{"compound": "gas-phase reaction Ir(hfac)(CO)2 → Ir(CO)2 + hfac", "system": "hfac: hexafluoroacetylacetonate", "method": "a collision-limit estimate on PBE0-D3(BJ) with Lindemann falloff", "remark": "not checked against measurements; spin-orbit coupling is treated only roughly", "log10 of an upper bound on the rate constant in s⁻¹ (300 °C, in 100 Pa of N2)": -20.1}
{"compound": "gas-phase reaction Sc(Me-amd)Cp2 → Sc(Me-amd)Cp + Cp", "system": "Me-amd: N,N'-dimethylacetamidinate", "method": "a collision-limit estimate on PBE0-D3(BJ) with Lindemann falloff", "remark": "not checked against measurements", "log10 of an upper bound on the rate constant in s⁻¹ (300 °C, in 100 Pa of N2)": -15.1}
{"compound": "the gas-phase reaction SiBr2Cl2 → SiBr2Cl + Cl", "method": "a collision-limit estimate on PBE0-D3(BJ) with Lindemann falloff", "remark": "not checked against measurements", "log10 of an upper bound on the rate constant in s⁻¹ (300 °C, in 100 Pa of N2)": -22.5}
{"compound": "gas-phase reaction Al(CH3CH(CH3)O)(C2H5)2 → Al(CH3CH(CH3)O)(C2H5)(CH2) + CH3", "method": "a collision-limit estimate on ωB97M(2)//PBE0-D3(BJ) with Lindemann falloff", "remark": "not checked against measurements", "log10 of an upper bound on the rate constant in s⁻¹ (300 °C, in 100 Pa of N2)": -12.8}
{"compound": "the gas-phase reaction OCHNCO → HCO + NCO", "method": "a collision-limit estimate on r2SCAN-D4//PBE0-D3(BJ) with Lindemann falloff", "remark": "not checked against measurements", "log10 of an upper bound on the rate constant in s⁻¹ (300 °C, in 100 Pa of N2)": -18.7}
{"compound": "the gas-phase reaction AlH2(MeCp) → AlH2 + MeCp", "method": "a collision-limit estimate on r2SCAN-D4//PBE0-D3(BJ) with Lindemann falloff", "remark": "not checked against measurements", "log10 of an upper bound on the rate constant in s⁻¹ (300 °C, in 100 Pa of N2)": -9.7}
{"compound": "the gas-phase reaction Si(CH3)3(OC(CF3)(CHC(CF3)(O))) → Si(CH3)3(OC(CF3)(CHCO)) + CF3", "method": "a collision-limit estimate on ωB97M(2)//PBE0-D3(BJ) with Lindemann falloff", "remark": "not checked against measurements", "log10 of an upper bound on the rate constant in s⁻¹ (300 °C, in 100 Pa of N2)": -11.1}
{"compound": "gas-phase reaction SiH2I2 → SiH2I + I", "method": "a collision-limit estimate on PBE0-D3(BJ) with Lindemann falloff", "remark": "not checked against measurements", "log10 of an upper bound on the rate constant in s⁻¹ (300 °C, in 100 Pa of N2)": -12.6}